Within r2SCAN+rVV10, a GaPO4(0001)/Si(111) stack is found to have a work of separation W_sep of 2.22 J/m2, a shortest interatomic distance across the interface of 1.69 angstrom and an interfacial dipole shift of 0.173 eV.

Within r2SCAN+rVV10, C2/m CuAl(001) on Pm-3m KMnF3(100) is found to have a shortest interatomic distance across the interface of 1.83 angstrom and an interfacial dipole shift of 1.39 eV.

Within DFT-r2SCAN, a Zn3Sb gate on a-HfO2 (remark: a learned potential made the glass) is found to have a separated-electrode WF of 4.22 eV and an unrelaxed work of adhesion of 0.835 J/m2.

Ca2CdAs2 (space group Cm) was studied in DFT-r2SCAN, where its theoretical density equals 4.54 g/cm³, its ΔE vs. competing phases equals 5 meV/atom and its crystal binding energy relative to isolated atoms equals 3.31 eV/atom.